According to HSE06 hybrid DFT, CH-for-S substitution in a suspended 2H-WS2 monolayer (remark: not checked against measurements) has a formation energy when neutral (from graphite, H2 gas and α-S) of 2.71 eV.

At the r²SCAN+rVV10 level, Te-substitutional Ge in freestanding ML 2H-MoTe2 (remark: not checked against measurements) shows a formation energy when neutral (from diamond-structure Ge and solid Te) of 1.64 eV.

According to HSE06 hybrid DFT, an adatom of Al on free-standing monolayer 2H-MoS2 (remark: depends on the cell's size; not checked against measurements) has a neutral-state formation energy with face-centred cubic aluminum as the reference phase of 2.10 eV.

At the r²SCAN+rVV10 level, OH on S's site in free-standing monolayer 1T-SnS2 (remark: depends on the cell's size; a lower bound, as the guest's own compounds aren't counted; not checked against measurements) shows a formation energy in the neutral charge state in the Sn-rich limit, with O and H referenced to gas-phase O2 and H2, respectively of -2.29 eV and a formation energy in the neutral charge state in the S-rich limit, with O and H referenced to gas-phase O2 and H2, respectively of -1.60 eV.

According to rev-vdW-DF2, Mo-substitutional Sb in freestanding ML 2H-MoSe2 (remark: not checked against measurements) has a formation energy when neutral (from solid Sb and bcc Mo) of 4.65 eV.

At the r²SCAN+rVV10 level, Hf-site Ta in free-standing 1T-HfS2 single layer (remark: a lower bound, as the guest's own compounds aren't counted; not checked against measurements) shows a formation energy at q = 0 under hafnium-rich conditions with body-centered cubic tantalum as the Ta source of 2.43 eV and a formation energy at q = 0 under sulfur-rich conditions with body-centered cubic tantalum as the Ta source of -2.78 eV.

According to HSE06 hybrid DFT, N on S's site in free-standing monolayer GaS (remark: a lower bound, as the guest's own compounds aren't counted; not checked against measurements) has an E_form of the neutral defect, Ga-rich, N reference: N2 gas of 1.08 eV and an E_form of the neutral defect, S-rich, N reference: N2 gas of 2.63 eV.

According to HSE06 hybrid DFT, Fe on W's site beside an adatom of H in free-standing monolayer 2H-WSe2 (remark: the same atoms are lower as another defect; a hybrid suits the metal reservoir poorly; a lower bound, as the guest's own compounds aren't counted; not checked against measurements) has a W-rich neutral formation energy relative to bcc Fe for Fe and gas-phase H2 for H of 3.25 eV and a Se-rich neutral formation energy relative to bcc Fe for Fe and gas-phase H2 for H of 1.31 eV.

According to r²SCAN+rVV10, Cr on B's site in free-standing monolayer h-BN (remark: depends on the cell's size; a lower bound, as the guest's own compounds aren't counted; not checked against measurements) has a formation energy at q = 0 under boron-rich conditions with body-centered cubic chromium as the Cr source of 4.63 eV and a formation energy at q = 0 under nitrogen-rich conditions with body-centered cubic chromium as the Cr source of 1.94 eV.

At the r²SCAN+rVV10 level, O2 substituting for Se in freestanding single-layer InSe (remark: a lower bound, as the guest's own compounds aren't counted; not checked against measurements) shows an E_form of the neutral defect, In-rich, O reference: O2 gas of -4.19 eV and an E_form of the neutral defect, Se-rich, O reference: O2 gas of -2.99 eV.

At the HSE06 hybrid DFT level, Pt-site Ni in free-standing 1T-PtSe2 single layer (remark: a hybrid suits the metal reservoir poorly; not checked against measurements) shows a formation energy when neutral (from fcc Ni and fcc Pt) of 0.91 eV.

At the r²SCAN+rVV10 level, vanadium incorporated in place of zirconium in a single 1T-ZrSe2 layer in vacuum (remark: depends on the cell's size; a lower bound, as the guest's own compounds aren't counted; not checked against measurements) shows a formation energy at q = 0 under zirconium-rich conditions with body-centered cubic vanadium as the V source of 2.78 eV and a formation energy at q = 0 under selenium-rich conditions with body-centered cubic vanadium as the V source of -1.71 eV.

At the rev-vdW-DF2 level, the Se vacancy in free-standing puckered monolayer GeSe (remark: not checked against measurements) shows an energy of formation when neutral, from solid selenium of 2.01 eV, an E_f (q = 0, Ge-rich) of 1.72 eV and an E_f (q = 0, Se-rich) of 2.01 eV.

At the HSE06 hybrid DFT level, OH on P's site in free-standing monolayer phosphorene (remark: not checked against measurements) shows a formation energy when neutral (from O2 gas, H2 gas and black P) of -1.41 eV and a formation energy when neutral (with P from the monolayer itself and the rest from the elements) of -1.40 eV.